First-principles data

Within r²SCAN, Li<sub>4</sub>K<sub>2</sub>SbAs (space group Pmm2) is found to have a nearest neighbours (Li–Li) of 2.57 Å, a nearest neighbours (Li–As) of 2.59 Å, a nearest neighbours (Li–Sb) of 2.76 Å and a nearest neighbours (K–Li) of 3.40 Å.
Within r2SCAN+rVV10, CeGdO2I2 (space group P4mm) is found to have a nearest neighbours (Gd–O) of 2.29 Å, a nearest neighbours (Ce–O) of 2.35 Å, a nearest neighbours (Gd–I) of 3.40 Å and a nearest neighbours (Ce–I) of 3.42 Å.
Within r2SCAN+rVV10, Ba<sub>2</sub>GeS<sub>4</sub> (space group P2<sub>1</sub>/m) is found to have a nearest neighbours (Ge–S) of 2.20 Å and a nearest neighbours (Ba–S) of 3.10 Å.
AgGeO(AsO4) (space group C2/c) was studied in r²SCAN, where its nearest neighbours (As–O) equals 1.69 Å, its nearest neighbours (Ge–O) equals 1.80 Å and its nearest neighbours (Ag–O) equals 2.36 Å.
Hg<sub>2</sub>MgPbF<sub>8</sub> (space group P2/m) was studied in r²SCAN, where its nearest neighbours (Mg–F) equals 2.01 Å, its nearest neighbours (Hg–F) equals 2.29 Å and its nearest neighbours (Pb–F) equals 2.46 Å.
Within r2SCAN+U, In<sub>2</sub>FeNaF<sub>6</sub> (space group Fm-3m) is found to have a nearest neighbours (Fe–F) of 1.95 Å, a nearest neighbours (Na–F) of 2.28 Å and a nearest neighbours (In–F) of 2.99 Å.
NaYMnWO6 (space group P21) was studied in r2SCAN+U, where its nearest neighbours (W–O) equals 1.83 Å, its nearest neighbours (Mn–O) equals 2.11 Å, its nearest neighbours (Y–O) equals 2.25 Å and its nearest neighbours (Na–O) equals 2.30 Å.
CuCoZr<sub>4</sub> (space group P4/mcc) was studied in r²SCAN, where its nearest neighbours (Co–Co) equals 2.68 Å, its nearest neighbours (Cu–Cu) equals 2.68 Å and its nearest neighbours (Zr–Co) equals 2.69 Å.
Within r²SCAN, Au<sub>3</sub>Pd<sub>12</sub>Ge (space group P4/mmm) is found to have a nearest neighbours (Pd–Ge) of 2.69 Å, a nearest neighbours (Pd–Pd) of 2.69 Å and a nearest neighbours (Pd–Au) of 2.80 Å.
PdIrLa<sub>4</sub> (space group C2/c) was studied in r²SCAN, where its nearest neighbours (La–Ir) equals 2.77 Å and its nearest neighbours (La–Pd) equals 2.86 Å.
Within r²SCAN, Sn<sub>2</sub>InAu<sub>2</sub> (space group P2<sub>1</sub>/m) is found to have a nearest neighbours (Au–In) of 2.77 Å and a nearest neighbours (Au–Sn) of 2.79 Å.
ThPb<sub>2</sub>Cl<sub>8</sub> (space group Cm) was studied in r2SCAN+rVV10, where its nearest neighbours (Th–Cl) equals 2.74 Å and its nearest neighbours (Pb–Cl) equals 2.91 Å.